DFT results

We ran r²SCAN shifted to the HSE06 gap on Ba₄ZnPu₃O₁₂ (P-1) and found that its static index of refraction (electronic only) is 2.14, its clamped-ion dielectric permittivity ε(∞) is 4.57, its 589 nm refractive index is 2.25, its optical anisotropy Δn in the long-wavelength limit is 0.111, its birefringence at a wavelength of 589 nm is 0.198 and its optical absorption edge at 1 μm⁻¹ (direct transitions only) is 2.55 eV.